compound	space group	case	theory	remark	result	observed
GeBiSbTe4	R3m	sheet, 1 layer	HSE06	-	calculated smallest direct gap 0.756 eV	bulk GeBiSbTe4 (trigonal, R-3m): band gap = 0.2 eV
ordered Mg0.75Zn0.25O	Pm-3m, cubic	neutral O vacancy (V(O)) (next to 4 Mg and 2 Zn), supercell of 32 atoms	RPBE	-	calculated largest energy gap near the Fermi level 2.299 eV; calculated energy separation between the highest filled and lowest empty states 2.299 eV	-
CdS	-	(110) surface slab, ~10 Å thick	PBEsol	-	VBM depth below vacuum 5.95 eV	-
SrS2	I4/mcm	P substituting for S, 1 in 16	r2SCAN	-	lattice parameter along the a axis 6.113 Å; length of lattice vector c 7.763 Å; mean separation between the doped site and its nearest neighbour (NN) 2.101 Å; volume change per atom 0.547 %	-
CaMnSi (100)	P4/nmm, tetragonal	7.9 Å thick film	PBE	-	DOS near EF (about ±0.2 eV) 0.582 states/eV per atom; spin polarisation near the Fermi level 6.52 %; highest spin magnetic moment among all atomic sites 2.530 Bohr magnetons	-
LaPrZn6Si4	P6/mmm, hexagonal	-	PW91	doubtful: it includes the strain energy of another functional's geometry	ΔH_mix relative to LaZn3Si2 (P6/mmm) and PrZn3Si2 (P6/mmm) -134.6 meV atom⁻¹	-
orthorhombic CrB	-	substitutional Cu impurity at the Cr site (Cu(Cr)), 1 in every 12 substituted	MACE-MPA-0 (machine-learned potential)	-	energy of substitution 2.29 eV	-
6R-TaSe2	-	-	PBE+D3(BJ)	-	lattice parameter along the a axis 3.433 Å; length of lattice vector c 36.92 Å; D_calc 8.957 g/cm³; nearest-neighbor distance averaged over all atoms 2.593 Å; mean interlayer spacing ⟨d⟩ 6.154 Å	a = 3.46 Å (6R); TaSe2 (2H, P63/mmc): density = 8.66 g/cm³
Nb4C3N	P-6m2, hexagonal	-	MACE-MPA-0 (machine-learned potential)	-	formation energy from the elements -0.40 eV atom⁻¹	-
ordered Mg0.25Cd0.25Zn0.5S (11-20)	P3m1, trigonal	9.8 Å thick film	PBEsol	-	electron affinity (EA) 3.73 eV	-
LaAu2Si2	I4/mmm, tetragonal	substitutional Ag impurity at the Au site (Ag(Au)), 1 in every 10 substituted	WC	-	DOS near EF (about ±0.4 eV) 0.279 states/eV per atom	-
Ga2NAs (110)	C2/m, monoclinic	6.8 Å thick film	PET-MAD-S 1.6 (machine-learned potential)	-	surface energy σ 0.97 J m⁻²	-